{"formula": "tetragonal ScAgZr2O6", "sg": "I-42m, #121", "xc": "r²SCAN", "theoretical minimum direct energy gap [eV]": 2.666}
{"formula": "Ag2HfMoF12", "sg": "Cmmm", "xc": "r²SCAN", "remark": "doubtful: the gap is so narrow that the bands may be crossed or inverted", "theoretical electronic band gap [eV]": 0.04}
{"formula": "tetragonal calcium lanthanum sulfide", "sg": "I-42d, #122", "case": "+2% biaxial strain in the (001) plane", "xc": "HSE06@PBE", "theoretical electronic band gap [eV]": 3.20, "experimental value": "unstrained CaLa2S4 (Th3P4 type, I-43d): band gap = 2.7 eV (powder)"}
{"formula": "trigonal LiVW2O9", "sg": "P-3m1, #164", "xc": "r²SCAN", "net spin moment [μB/atom]": 0.00}
{"formula": "orthorhombic Fe2OF3", "sg": "Cmcm, #63", "case": "+0.5% biaxial strain in the (001) plane", "xc": "LDA+U", "remark": "not the ground state; doubtful", "electronic density of states near the Fermi level (within about 0.4 eV) [states/eV per atom]": 0.317, "degree of spin polarisation around EF [%]": -100}
{"formula": "cubic ordered Mg0.75Cd0.25O", "sg": "Pm-3m, #221", "case": "+2% biaxial strain in the (110) plane", "xc": "rev-vdW-DF2", "mean atomic volume [Å³/atom]": 11.0}
{"formula": "cubic calcium fluoride", "sg": "Fm-3m, #225", "xc": "PBEsol", "average electron effective mass [m₀]": 0.55}
{"formula": "rhombohedral Ti2RuFeO6", "sg": "R3, #146", "case": "at 3 GPa", "xc": "PW91", "theoretical minimum direct energy gap [eV]": 0.628}
{"formula": "tetragonal ordered Hf0.25Zr0.75S2", "sg": "P-4m2, #115", "xc": "PBE", "ρ_calc [g/cm³]": 4.732, "mean nearest-neighbor separation [angstrom]": 2.548, "a-axis lattice constant [angstrom]": 4.406, "c lattice constant [angstrom]": 12.81, "average distance from the S site to its 2 nearest neighbors [angstrom]": 2.548}
{"formula": "ZnIn2S4", "case": "sheet, +2.4% biaxial strain in its plane", "xc": "revPBE", "remark": "doubtful", "work function φ [eV]": 4.42}
{"formula": "monoclinic ordered Ta0.75Nb0.25NO", "sg": "Cm, #8", "xc": "MACE-MPA-0 (machine-learned potential)", "bulk modulus [GPa]": 193}
{"formula": "ZrNbW2N4", "sg": "Pmm2", "case": "-1.5% biaxial strain in the (001) plane", "xc": "LAK", "theoretical electronic band gap [eV]": 0.00}
{"formula": "SrPdO2", "sg": "P4/mmm", "case": "+1% biaxial strain in the (100) plane", "xc": "PET-MAD-S 1.6 (machine-learned potential)", "strain energy Es [meV atom⁻¹]": 2.151, "average in-plane stress (σxx + σyy)/2 (tensile > 0) [GPa]": 2.338}
{"formula": "InTiO3", "sg": "Pm-3m", "xc": "MACE-MPA-0 (machine-learned potential)", "remark": "without LO-TO splitting", "highest phonon wavenumber at q = 0 (without LO–TO splitting) [cm⁻¹]": 465}
{"formula": "cubic Ti2Ni", "sg": "Fd-3m, #227", "case": "at 1.5 GPa", "xc": "PBEsol", "remark": "doubtful: the average over energy may be far from the value at the Fermi level itself, and can even change the other way", "electronic density of states near the Fermi level (within about 0.4 eV) [states/eV per atom]": 1.456}
{"formula": "bismoclite (bismuth oxychloride)", "xc": "HSE06@PBE", "theoretical electronic band gap [eV]": 3.62, "experimental value": "band gap = 3.2 eV (approximate value)"}